Simulation summary

According to r2SCAN, Ni migration by the interstitial mechanism in ZrSiO4 [I41/amd] (zircon-type, charge 0) has a [0 0 1] migration barrier of 0.04 eV and an upper-bound estimate of the three-dimensional migration energy barrier of 2.24 eV.
At the r2SCAN level, a self-trapped hole polaron in CaZnO2 [Pna21] shows a trapping energy of 0.40 eV, an energy level above the valence band maximum of 1.04 eV and a lattice deformation energy of 0.64 eV.
At the r2SCAN+rVV10 level, the ordered InAs0.25P0.75 (100) surface [P-43m] (a half layer of AsP termination above 2 In, from the bulk band edges) shows a VBM depth below vacuum of 5.33 eV.
According to r2SCAN, the CuIn2AsS2 (103) surface [I-4m2] (a half layer of In termination above S and, on the other side, a half layer of In termination above Cu, In and S) has an average surface formation energy of 0.60 J/m² and a mean direction-averaged surface stress (tensile positive) of 0.9 N/m.
According to HSE06, the Ti2Mn2CoIrSi2 (100) surface [P-4m2] (TiMnCoSi termination above TiMnIrSi, from the bulk band edges) has a VBM depth below vacuum of 4.38 eV.
According to r2SCAN with HSE06 band edges, the point defect V_Ba in BaMgO2 [P4/nmm] (remark: further charges may be stable) has a no. of unpaired e⁻ (charge -1) of 1 and a no. of unpaired e⁻ (charge -2) of 0.00.
At the r2SCAN+rVV10 level, the (001) surface of C9H11Cd2NO13 [P-1] (ending in half a plane of H over H2O) shows an outward relaxation of surface H atoms relative to the slab center of 0.18 Å.
According to r2SCAN, the HfRhGa (10-10) surface [P-62m] (a half layer of Ga termination above HfRhGa) has an electron work function of 4.41 eV.